DFT results

Y6Si2Se3S (C2/m) was studied in DFT-r2SCAN, where its ε2^inter(0.5 eV) equals 8.5, its ε2^inter(0.75 eV) equals 3.1, its ε2^inter(1 eV) equals 2.6, its ε2^inter(1.25 eV) equals 4.5, its ε2^inter(1.5 eV) equals 7.0 and its ε2^inter(2 eV) equals 8.2.

MgPd5P2 (Immm) was studied in DFT-r2SCAN, where its ε2^inter(0.5 eV) equals 71, its ε2^inter(0.75 eV) equals 49, its ε2^inter(1 eV) equals 33, its ε2^inter(1.25 eV) equals 23, its ε2^inter(1.5 eV) equals 16 and its ε2^inter(2 eV) equals 15.